Calculated properties

Task: estimate the r²SCAN+D3(BJ) result for ZrS3 (P21/m) (+1% biaxial strain in the (001) plane).
Answer: frequency of the lowest Γ-point optical mode (negative values denote imaginary frequencies) 82.65 1/cm

Task: estimate the PET-MAD-S 1.6+D3(BJ) (machine-learned potential) result for ZrPI (P3m1).
Answer: frequency of the lowest Γ-point optical mode (negative values denote imaginary frequencies) 95.52 1/cm

Q: What does r2SCAN give for tetragonal GaSc2N3 (I4/mmm, #139)?
A: The frequency of the lowest Γ-point optical mode (negative values denote imaginary frequencies) is 50.57 1/cm.

Q: What does PBEsol give for trigonal Ga3YN4 (P3m1, #156)?
A: The frequency of the lowest Γ-point optical mode (negative values denote imaginary frequencies) is 53.60 1/cm.

Q: What does PBEsol give for orthorhombic ordered Ge0.5Si0.5O2 (Cmmm, #65) (under an applied pressure of 1.5 GPa)?
A: The frequency of the lowest Γ-point optical mode (negative values denote imaginary frequencies) is 179.3 1/cm and the average high-frequency dielectric constant is 3.869.

Q: What does SevenNet-l3i5 (machine-learned potential) give for Al2PBi (R-3m)?
A: The frequency of the lowest Γ-point optical mode (negative values denote imaginary frequencies) is 54.64 1/cm.

Q: What does PBEsol give for a two-dimensional structure of BiTeCl (uniaxial strain of -1.6% parallel to the shortest primitive vector)?
A: The frequency of the lowest Γ-point optical mode (negative values denote imaginary frequencies) is 96.82 1/cm.

Task: estimate the PBE result for Si-XII (+1% [0001] uniaxial strain).
Answer: frequency of the lowest Γ-point optical mode (negative values denote imaginary frequencies) 130.1 1/cm